| Formula | Case | Theory | Remark | Result |
|---|---|---|---|---|
| amorphous Ga-Zn-O with Ga:Zn = 5:1 | Ga atom (bonded to 4 O; 3.89 Å from the defect) at an O vacancy (charge +2; the missing O was bonded to 3 Ga; nearest metals Ga at 1.9 Å, Ga at 2.2 Å, Ga at 2.3 Å, Ga at 3.0 Å and Ga at 3.5 Å) | r2SCAN | such values missed their lab check; a learned potential made the glass; the sign means little, as η is near 1 | ⁷¹Ga C_Q 16.3 MHz; η (EFG) 0.96 |
| amorphous In-Ga-Zn oxide (In:Ga:Zn = 1:4:1) | Ga atom (bonded to 4 O at 1.81 to 1.89 Å) (the highest in coupling of 4 such), defect-free, quenched sample 3 | r2SCAN with semicore states | such values missed their lab check; a learned potential made the glass | ⁷¹Ga C_Q 25.5 MHz |
| amorphous Ga-Zn-O with Ga:Zn = 2:1 | Ga atom (bonded to 5 O; 3.87 Å from the defect) at an O vacancy with one H 3.0 Å away (charge -1; as H on metal; the missing O was bonded to 2 Ga and 2 Zn; the metals nearest to the vacant site are Ga at 1.1 Å, Ga at 1.7 Å, Zn at 2.5 Å, Ga at 3.2 Å and Zn at 3.4 Å) | LAK on r2SCAN geometries | such values missed their lab check; a learned potential made the glass; metals trap two of the electrons; includes a lasting rearrangement of the glass; the sign means little, as η is near 1 | ⁷¹Ga C_Q 4.7 MHz |
| a-InGaZnO₄ (cooling rate 270 K/ps) | Ga atom (bonded to 4 O; 3.14 Å from the defect) at an O vacancy (charge +2; the missing O was bonded to 1 In, 1 Ga and 1 Zn; nearest metals Zn at 1.9 Å, In at 2.2 Å, Zn at 2.5 Å, Ga at 3.1 Å and Zn at 3.4 Å) | r2SCAN | such values missed their lab check; a learned potential made the glass; includes a lasting rearrangement of the glass | ⁷¹Ga C_Q -21.2 MHz; η (EFG) 0.72 |
| amorphous Ga-Zn-O with Ga:Zn = 1:5 | Ga atom (bonded to 4 O at 1.79 to 1.90 Å), defect-free, melt-quenched sample 4 | r2SCAN with semicore states | such values missed their lab check; a learned potential made the glass | ⁷¹Ga C_Q -21.0 MHz |
| amorphous form of Ga₂O₃ | Ga atom (bonded to 5 O; to 4 O without the defect; 2.60 Å from the defect) at interstitial H (charge -1; as a hydroxyl; nearest metals Ga at 2.4 Å, Ga at 2.5 Å, Ga at 2.6 Å, Ga at 2.6 Å and Ga at 2.9 Å) | r2SCAN | such values missed their lab check; a learned potential made the glass; metals trap two of the electrons; includes a lasting rearrangement of the glass | ⁷¹Ga C_Q -14.0 MHz; η (EFG) 0.57 |
| amorphous In-Ga oxide (In:Ga = 1:2) | Ga atom (bonded to 5 O; 3.87 Å from the defect) at an O vacancy holding one H (charge +1; as H on metal; the missing O was bonded to 3 Ga; nearest metals Ga at 1.6 Å, Ga at 2.8 Å, Ga at 2.9 Å, In at 3.1 Å and Ga at 3.5 Å) | HSE06 on r2SCAN geometries | such values missed their lab check; a learned potential made the glass | ⁷¹Ga C_Q 12.2 MHz |
| amorphous In-Ga-O with In:Ga = 1:5 | Ga atom (bonded to 4 O at 1.83 to 1.88 Å) (the higher in coupling of 2 such), defect-free, melt-quenched sample 6 | r2SCAN with semicore states | such values missed their lab check; a learned potential made the glass | ⁷¹Ga C_Q 18.6 MHz |
| amorphous Ga-Zn-O with Ga:Zn = 1:1 | Ga atom (bonded to 4 O; 2.98 Å from the defect) at an O vacancy (charge +2; the missing O was bonded to 2 Ga and 1 Zn; nearest metals Zn at 1.8 Å, Ga at 2.0 Å, Ga at 2.4 Å, Ga at 3.0 Å and Zn at 3.2 Å) | r2SCAN | such values missed their lab check; a learned potential made the glass | ⁷¹Ga C_Q 16.8 MHz; η (EFG) 0.76 |
| a-In–Ga–Zn–O with cation ratio In:Ga:Zn = 1:3:2 | Ga atom (neighbours O at 1.85, 1.85, 1.85 and 1.87 Å; nearest metal Zn at 3.10 Å; 3.13 Å from the defect) at interstitial H (charge +1; as a hydroxyl; nearest metals Ga at 2.4 Å, Zn at 2.6 Å, In at 3.0 Å, Ga at 3.1 Å and Zn at 3.3 Å) | HSE06 on r2SCAN geometries | such values missed their lab check; a learned potential made the glass | ⁷¹Ga C_Q 10.6 MHz; η (EFG) 0.48 |
| a-In–Ga–Zn–O with cation ratio In:Ga:Zn = 3:1:2 | Ga atom (bonded to 4 O; 3.55 Å from the defect) at an O vacancy with one H 4.4 Å away (charge -1; as H on metal; the missing O was bonded to 3 In; the metals nearest to the vacant site are In at 1.5 Å, In at 2.2 Å, Ga at 2.5 Å, In at 2.7 Å and In at 3.5 Å) | r2SCAN | such values missed their lab check; a learned potential made the glass; it may ionize in a larger cell; metals trap two of the electrons, and in HSE06 such forms are almost never as stable as charge +1; includes a lasting rearrangement of the glass | ⁷¹Ga C_Q -10.8 MHz; η (EFG) 0.80 |
| amorphous Ga-Zn-O with Ga:Zn = 1:2 | Ga atom (bonded to 4 O at 1.79 to 1.89 Å), defect-free, melt-quenched sample 6 | r2SCAN with semicore states | such values missed their lab check; a learned potential made the glass; the sign means little, as η is near 1 | ⁷¹Ga C_Q -19.8 MHz |